Simulation summary

LDA gives SrCo2Sn2 in I4/mmm, no. 139 (remark: doubtful: it includes the strain energy of another functional's geometry) an energy of formation of -0.26 eV/atom.
PBEsol gives Ba2Ag5YSe5S in Cm, no. 8 an energy of formation of -1.02 eV/atom.
OFR2 predicts that C2SbO3 in C2/m, no. 12 (remark: doubtful: it includes the strain energy of another functional's geometry) has an energy of formation of -0.82 eV/atom.
r2SCAN gives Ag4TiTeS3 in Cm, no. 8 an energy of formation of -0.52 eV/atom.
PBEsol gives Cd6ZnSe7 in R3m, no. 160 an energy of formation of -0.57 eV/atom.
PET-OMat-S (machine-learned potential) predicts that Co2GeS4 in I-42m (remark: doubtful: it relaxed to a cell whose proportions differ from the given one's by over 8%) has an energy of formation of -0.23 eV/atom.
BEEF-vdW gives Nb10PbSi in C2/m, no. 12 (remark: doubtful: it includes the strain energy of another functional's geometry) an energy of formation of 0.00 eV/atom.
r2SCAN gives In3GaAl2As6 in Pmm2 an energy of formation of -0.46 eV/atom.